First-principles data

crystal, space group, method, result
MgCaLi₂Cl₆, C2/m, r2SCAN meta-GGA, net magnetization 0.00 μB/atom
CsScO2, P63/mmc, r2SCAN+rVV10, ΔH_f -2.89 eV per atom
RhCo₂GdB₂, Cmmm, r2SCAN meta-GGA, incompressibility 207 GPa
NbGaCl₆, R3̄, r2SCAN+D4, ΔH_f -1.36 eV per atom
LuCsF₄, Cmcm, r2SCAN+rVV10, net magnetization 0.00 μB/atom
K4OBr2, I4/mmm, HSE06 hybrid DFT, calculated bandgap energy 2.19 eV
AgNa₂, I4/mcm, linear response in PBEsol, dimensionless e-ph coupling constant 0.19
ThSe2, Pnma, HSE06 hybrid DFT, calculated smallest direct gap 1.13 eV
GaCaC₃, P6/mmm, "r2SCAN, for the best-conducting or the mean polarisation", lowest plasmon energy ħω_p (highest-conductivity or averaged polarization) 8.50 eV
copper tungsten selenide (Cu₂WSe₄), Pma2, r2SCAN+D4, electron effective mass 0.93 mₑ
CsCl-type CdYb, -, BEEF-vdW, average volume per atom 28.2 Å³/atom
HfCuTlS₃, Cmcm, r2SCAN+rVV10, static relative permittivity 31.8